compound & space group & system & method & average volume per atom [Å3/atom] \\
\hline
ZrTi3Si4 & P21/m & +2.25% uniaxial strain along [010] & r2SCAN meta-GGA & 15.7 \\
HfZrRe₂Si₂ & Amm2, No. 38 & -2.25% uniaxial strain along [100] & PET-OMAD-S (machine-learned potential) & 15.4 \\
WMo₂S₆ & Cm, No. 8 & -1.5% biaxial strain in the (001) plane & PET-MAD-S 1.6+D3(BJ) (machine-learned potential) & 17.4 \\
GeSi3C3Sn & P3m1 & -1% biaxial strain in the (0001) plane & GFN1-xTB (tight binding) & 13.9 \\
BiAsSe4 & I41/a & - & SevenNet-l3i5 (machine-learned potential) & 26.7 \\
GeTa2C2Sn & P3m1 & - & DFT-LDA & 16.4 \\
HfTaSi₄ & Amm2, No. 38 & - & PET-OMAD-S (machine-learned potential) & 15.2 \\
Ti₂PdAu & Pmm2, No. 25 & +1.5% uniaxial strain along [001] & EAM (force field) & 17.3 \\
CdHgTe2 & P3m1 & +1% uniaxial strain along [11-20] & r2SCAN meta-GGA & 35.5 \\
CaZn₃O₄ & R3m, No. 160 & -1.2% uniaxial strain along [11-20] & rigid-ion Morse (force field) & 12.6 \\
BaMnCu₂ & P4/mmm, No. 123 & - & DFT (PBEsol) & 19.1 \\
Sn₂HfGeN₄ & Cm, No. 8 & +1.5% uniaxial strain along [100] & PET-OMat-S (machine-learned potential) & 16.0 \\
In₃PSb₂ & I4/mmm, No. 139 & - & SevenNet-0 (machine-learned potential) & 26.7 \\
TiBiFe₂O₆ & R3, No. 146 & +1.5% biaxial strain in the (0001) plane & DFT (PBEsol) & 11.4 \\
InGaScAlO₆ & Cm, No. 8 & -1.5% uniaxial strain along [010] & DFT (PBEsol) & 11.2 \\
ordered Sc₀.₈In₀.₂N & Immm, No. 71 & +0.75% biaxial strain in the (100) plane & DFT (PBEsol) & 11.6 \\